layered hexagonal (held flat) AlN with Zn on 16.7% of the cation sites and V on 8.33% of the cation sites, stress-free, one quasi-random Al36Zn8V4N48 cell | r2SCAN+rVV10 | mean Bader charge of Al: 2.52 e | mean Bader charge of Zn: 1.17 e | mean Bader charge of V: 2.00 e | mean Bader charge of N: -2.25 e
amorphous-phase InGaZnO4, O atom (bonded to 1 In and 2 Ga; 2.69 Å from the defect) at an O vacancy holding two H (charge +2; as one H on metal and a hydroxyl; the missing O was bonded to 3 In and 1 Zn; nearest metals Zn at 1.7 Å, In at 2.2 Å, In at 2.3 Å, In at 2.5 Å and Zn at 3.0 Å) | LAK on r2SCAN geometries (remark: such values missed their lab check; a learned potential made the glass) | quadrupole coupling C_Q of ¹⁷O: -4.75 MHz
β-Si3N4 (space group P63/m), Mg on Si's site next to a vacancy of N, on the N site with 3 Si neighbours at a mean 1.74 Å, net spin 1 μB at charge -2 and 0 μB at charge -3 | hybrid DFT (HSE06) (remark: the pair isn't bound at some charges; such energies were too low in their lab check) | vertical emission energy if radiative (electron capture at charge -2): 0.12 eV | vertical photoionization energy (electron release from charge -3): 1.73 eV | vertical emission energy if radiative (hole capture at charge -3): 4.03 eV | vertical photoionization energy (hole release from charge -2): 5.64 eV
the aqueous cleavage of the Si-N bond of Si(OH)3-NH2 (a cluster model of silicon nitride) by F⁻, 2 further explicit waters, etchant at 1 mol/L, associative path | DLPNO-CCSD(T)/CBS//B3LYP-D4 plus ωB97M-V/SMD solvation (remark: this method missed its lab check; in ωB97M-V/SMD it lies below a neighboring minimum, so is no barrier from that side) | Gibbs energy of the third transition state relative to the separated reactants (H transfer, 25 °C): 20.5 kJ/mol